Simulation summary

Task: estimate the r²SCAN+U result for Rb2KPuF6 (space group C2/m).
Answer: mean Bader charge (Rb) 0.91 e, mean Bader charge (K) 0.89 e, mean Bader charge (Pu) 2.27 e and mean Bader charge (F) -0.83 e

Q: What does r2SCAN give for monoclinic Pt₃Ga₂Sn (space group No. 11)?
A: The colour CIELAB (L*) is 76, the colour CIELAB (a*) is 1, the colour CIELAB (b*) is 1 and the colour CIELAB (C*) is 1.

Q: What does r2SCAN give for tetragonal Sr₂MnCrO₆ (space group No. 123)?
A: The mean spins with what they induce (Mn) is 2.88 μB and the mean spins with what they induce (Cr) is 1.89 μB.

Task: estimate the r²SCAN+rVV10 result for monoclinic LaCuTe₂ (space group No. 14).
Answer: hole mass (at 10° from [10−1]) 0.59 m_e, hole mass (along b) 0.65 m_e and hole mass (at 2° from [101]) 0.84 m_e

Task: estimate the r2SCAN result for tetragonal Ti₂MnB₂ (space group No. 127).
Answer: unscreened plasma energy of free electrons 3.33 eV, least unscreened plasma energy over polarisations 2.54 eV, lowest plasmon 12.40 eV, sunlight absorbed by an opaque piece 45 %, daylight through a 10 nm film 15 % and width of hyperbolic range 0.00 eV

Q: What does r2SCAN give for rhombohedral La₂CoZn₁₆ (space group No. 160)?
A: The nearest neighbours (Co–Zn) is 2.54 Å, the nearest neighbours (Zn–Zn) is 2.55 Å, the nearest neighbours (La–Co) is 3.13 Å and the nearest neighbours (La–Zn) is 3.17 Å.

Task: estimate the r2SCAN result for NbCrB2 (space group Amm2).
Answer: electrons per atom (filled shells, Nb 4d) 4.1, band centre from the Fermi level (filled shells, Nb 4d) -3.62 eV, electrons per atom (filled shells, Cr 3d) 5.1, band centre from the Fermi level (filled shells, Cr 3d) -2.53 eV, electrons per atom (filled shells, B 2p) 2.5 and band centre from the Fermi level (filled shells, B 2p) -4.91 eV

Q: What does r2SCAN give for ErMg₂ Laves phase?
A: The resistivity times mean free path along worst axis is 17.5 ×10⁻¹⁶ Ω m².

Q: What does r2SCAN give for Sc4Co2NiGa (space group R-3m)?
A: The absorption of a small sphere in water (400 to 700 nm) is 15 μm²/μm³ and the absorption of a small sphere in water (700 to 1350 nm) is 7.5 μm²/μm³.

Q: What does r2SCAN give for PtCu2Au (space group Cmmm)?
A: The theoretical band gap with spin-orbit coupling is 0.00 eV.

Q: What does r2SCAN give for tetragonal Mg₈CuZn₄ (space group No. 87)?
A: The absorption of a small sphere in water (400 to 700 nm) is 5.9 μm²/μm³ and the absorption of a small sphere in water (700 to 1350 nm) is 1.1 μm²/μm³.

Q: What does r2SCAN give for monoclinic PdZnInGa (space group No. 8)?
A: The nearest neighbours (Pd–Zn) is 2.63 Å, the nearest neighbours (Pd–Ga) is 2.66 Å and the nearest neighbours (Zn–In) is 2.67 Å.

Task: estimate the r2SCAN result for monoclinic CaAg₂MgF₆ (space group No. 14).
Answer: mean Bader charge (Ag) 0.77 e, mean Bader charge (Ca) 1.67 e, mean Bader charge (Mg) 1.79 e and mean Bader charge (F) -0.84 e

Q: What does r²SCAN+rVV10 give for Cs2Pa2PuTe6 (space group C2/m)?
A: The volume is 43.6 Å³ per atom.

Task: estimate the r2SCAN result for orthorhombic BiSc₂NbO₈ (space group No. 65).
Answer: nearest neighbours (Nb–O) 1.97 Å, nearest neighbours (Bi–O) 2.04 Å and nearest neighbours (Sc–O) 2.08 Å

Q: What does r²SCAN+U give for Ba3FeTa2O9 (space group C2/m)?
A: The distance to the next valence band of its spin is 1.27 eV.

Task: estimate the r²SCAN+U result for triclinic LaTi₄(PO₄)₆ (space group No. 1).
Answer: electron mass (at 10° from the normal to the ab plane) 45 m_e

Q: What does r²SCAN+rVV10 give for cubic Cs₂AgGdCl₆ (space group No. 225)?
A: The mean Bader basin volume (Cs) is 38.8 Å³, the mean Bader basin volume (Ag) is 18.4 Å³, the mean Bader basin volume (Gd) is 15.8 Å³ and the mean Bader basin volume (Cl) is 32.1 Å³.

Task: estimate the r2SCAN result for Zr4AuAs (space group P4/mcc).
Answer: interband ε2 (3 eV) 11 and interband ε2 (5 eV) 8.1

Task: estimate the HSE06 result for CaSO4·2H2O (space group C2/c).
Answer: theoretical band gap 7.57 eV

Q: What does r2SCAN give for orthorhombic La₂Mg₄NiIr (space group No. 38)?
A: The unscreened plasma energy of free electrons is 2.99 eV, the least unscreened plasma energy over polarisations is 2.10 eV, the lowest plasmon is 11.89 eV, the plasmonic quality −ε1/ε2 at 633 nm is 0.05, the sunlight absorbed by an opaque piece is 41 % and the daylight through a 10 nm film is 23 %.

Task: estimate the r2SCAN result for Ba6PdAg5 (space group Cmmm).
Answer: shear modulus 11.8 GPa, Young's modulus 31.1 GPa, Poisson ratio 0.31, density 6.18 g/cm³, hydrostatic bulk modulus 27.6 GPa and universal anisotropy index 0.03

Task: estimate the r²SCAN+U result for monoclinic BaMn₂Ru₄O₁₁ (space group No. 15).
Answer: mean Bader charge (Ba) 1.62 e, mean Bader charge (Mn) 1.68 e, mean Bader charge (Ru) 1.75 e and mean Bader charge (O) -1.09 e

Q: What does r²SCAN+rVV10 shifted to the HSE06 gap give for orthorhombic BaCaFeSe₃ (space group No. 63)?
A: The theoretical onset above band gap is 0.07 eV, the onset of direct absorption at 10 per μm is 2.51 eV, the direct absorption at 589 nm is 0.00 per μm and the efficiency of an ideal solar cell 0.5 μm thick by direct absorption is 10.4 %.